Simulation summary

rev-vdW-DF2 predicts that SiHOH(ads) → SiOH(ads) + H(ads) on the Mo(321) surface (remark: this method missed its lab check) has an E<sub>a</sub> from the adsorbed reactant of 0.03 eV. RPBE//rev-vdW-DF2 predicts that SiHCl<sub>2</sub>(ads) → SiHCl(ads) + Cl(ads) on the Ru(0001) surface (remark: the barrier may be far too high, as the path may not begin at the reactant's lowest pose) has an E<sub>a</sub> from the adsorbed reactant of 0.75 eV. optB88-vdW//rev-vdW-DF2 gives the reaction SiHF* → SiH* + F* on Ru/Si-terminated CsCl-type RuSi(110) (remark: the same calculation in rev-vdW-DF2 missed its lab check; the saddle has no imaginary mode on a rigid slab; the top lies below the separated reactants or products) an E<sub>a</sub> from the adsorbed reactant of 0.66 eV. rev-vdW-DF2 gives CO* → C* + O* on Rh(211) (remark: this method missed its lab check) an E<sub>a</sub> from the adsorbed reactant of 1.70 eV and a TS energy vs. gas-phase reactant of -0.47 eV. RPBE//rev-vdW-DF2 gives the process Ti(NH<sub>2</sub>)Br<sub>2</sub>(a) → Ti(HBr)(NH)Br(a) at the N/Ti-terminated TiN(100) surface (remark: probably too high; only an estimate, as no saddle converged) an E<sub>a</sub> from the adsorbed reactant of 2.62 eV. r2SCAN+rVV10//rev-vdW-DF2 gives the surface reaction CH<sub>3</sub>CHCH<sub>2</sub>(ads) → CH<sub>3</sub>CHCH(ads) + H(ads) on C49-TiSi<sub>2</sub>(021) with Si termination (lattice parameters a < c < b) (remark: the same calculation in rev-vdW-DF2 missed its lab check; the barrier may be too low, as DFT didn't follow the whole path) an E<sub>a</sub> from the adsorbed reactant of 0.94 eV and a TS energy vs. gas-phase reactant of -0.38 eV. optB88-vdW//rev-vdW-DF2 gives loss of one Cl atom from adsorbed SiHCl<sub>3</sub> to the surface, forming SiHCl<sub>2</sub>* and Cl*, on Si-terminated Mo<sub>3</sub>Si(110) (remark: the same calculation in rev-vdW-DF2 missed its lab check; DFT didn't follow the whole path) an E<sub>a</sub> from the adsorbed reactant of 0.02 eV and a TS energy vs. gas-phase reactant of -0.54 eV. optB88-vdW//rev-vdW-DF2 predicts that the reaction C2H4* → 2 CH2* on Ni-terminated δ-Ni2Si(100) (axes b < a < c) (remark: the same calculation in rev-vdW-DF2 missed its lab check) has an E<sub>a</sub> from the adsorbed reactant of 1.87 eV and a TS energy vs. gas-phase reactant of 0.55 eV.